DFT results

Formula  Case  Functional  Remark  Result
OH-terminated amorphous SiO2 (4.1 OH nm⁻²)  reaction O-H* + RuO4 → O-RuO3(OH)* at a full inhibitor layer of 1,2,4-triazole (bound by triazole + OH* → C2H2N3* + H2O; 3.4 per nm²), slab cell with a surface area of 1.45 nm²  r²SCAN+rVV10  an unconfirmed saddle; one patch of a glass that a learned potential made; the slab has a lower form  reacting H-O distance at the transition state (shorter of two) 0.98 Å; longer reacting H-O distance at the transition state 2.19 Å; reacting Ru-O distance at the transition state 3.10 Å
clean Cu(111) surface  reaction [C2H4S]H* + RuO4 → [C2H4S]ORuO2(OH)* at a full inhibitor layer of ethanethiol (bound by EtSH → C2H5S* + ½ H2; 6.1 per nm²), slab cell with a surface area of 1.48 nm²  r²SCAN+rVV10  -  reacting H-O distance at the transition state 1.07 Å; reacting C-O distance at the transition state 2.88 Å; reacting C-H distance at the transition state 1.55 Å
amorphous Si3N4 with 4.3 NH2 and 4.3 NH per 100 Å² of surface  reaction [CO2]H* + RuO4 → [CO2]ORuO2(OH)* at a full inhibitor layer of HCOOH (bound by HCOOH + NH2* → CHO2* + NH3; 4.3 per nm²), less one molecule per cell,, slab cell with a surface area of 1.16 nm²  r²SCAN+rVV10  one patch of a glass that a learned potential made; the slab has a lower form  reacting H-O distance at the transition state 1.24 Å; reacting C-O distance at the transition state 2.18 Å; reacting C-H distance at the transition state 1.32 Å